First-principles data

r2SCAN+rVV10 run on PBr₅ (phosphorus pentabromide) (Pbcm) finished: effective mass of electrons along the crystallographic b axis = 0.42 m_e, conduction-band effective mass along c = 2.5 m_e, a-axis electron effective mass = 4.0 m_e
r²SCAN run on Ag₄Zn₂Al (Cmmm) (remark: metallic, and in good metals electrons carry most of the heat) finished: bulk-to-shear modulus ratio = 3.14, longitudinal wave velocity = 4.05 km s⁻¹, S-wave velocity VS = 1.91 km s⁻¹, mean acoustic wave velocity = 2.15 km s⁻¹, TD = 249 K, lower limit of lattice thermal conductivity = 0.66 W/mK
r²SCAN run on Sr2PdSn6 (P-3m1) finished: bare plasma frequency ωpl = 4.90 eV, root-mean-square Fermi velocity = 8.27 ×10⁵ m/s, figure of merit ρ0λ = 18.1 ×10⁻¹⁶ Ω m², min. plasma freq. = 3.86 eV, Drude plasma energy (maximum over directions) = 5.35 eV, resistivity–mean free path product along the best axis = 15.4 ×10⁻¹⁶ Ω m²
r2SCAN+rVV10 run on Ca8As5Br (I-4) finished: zz component of the Br electric-field-gradient tensor in its principal axis system = 0.32 ×10²¹ V/m², EFG asymmetry parameter η at the Br site = 0.00, unsigned quadrupole coupling constant (QCC) of Br = 2.37 MHz, highest ν_NQR(Br) = 1.18 MHz